## Ir3Ni13 [Amm2]
r2SCAN+SOC results
magnetic anisotropy constant: 0.22 MJ/m³
magnetic anisotropy energy: 0.016 meV per magnetic atom